{"formula": "monoclinic zirconium(IV) oxide", "sg": "P21/c", "case": "F_O-F_i pair, charge -1, spin 1/2, on the O site with 3 Zr at a mean 2.09 Å, about C1 symmetry, nucleus: Zr with 7 O at 2.05 to 2.21 Å, 4.08 Å from the atom with the most spin", "xc": "DFT-HSE06", "remark": "not checked against measurements", "CQ(⁹¹Zr) [MHz]": -22.9, "quadrupole asymmetry parameter": 0.39}